Calculated properties

| compound | symmetry | functional | formation energy from the elements [eV/atom] | lab value |
|---|---|---|---|---|
| Pd1 Sc1 Sn4 | I4/mcm, #140 | r²SCAN | -0.34 | - |
| CsMgScSe3 | P21/m | r2SCAN+rVV10 | -1.71 | - |
| Ca6 K2 O15 Si4 | P2/c, #13 | r²SCAN | -3.16 | - |
| C1 Co1 Pd1 Y2 | P4/mmm, #123 | r²SCAN | -0.57 | - |
| Bi1 N4 U3 | P4/mmm, #123 | r²SCAN | -1.50 | - |
| Na₂S·5H₂O | Cmcm, #63 | r2SCAN+rVV10 | -1.13 | formation enthalpy = -452.7 kcal/mol for Na2S(H2O)5 (298 K) |
| FeSeS | P2/m | r²SCAN | -0.36 | - |
| ScCoNiGa | F-43m | r²SCAN | -0.49 | - |
| B2 Ge1 Mg2 Ni5 | P4/mbm, #127 | r²SCAN | -0.33 | - |
| Hf1 Ni5 Si1 | P4/mmm, #123 | r²SCAN | -0.44 | - |
| SrPd | Pnma | r²SCAN | -0.60 | - |
| Cr1 Ta1 | P6₃/mmc, #194 | r²SCAN | 0.11 | - |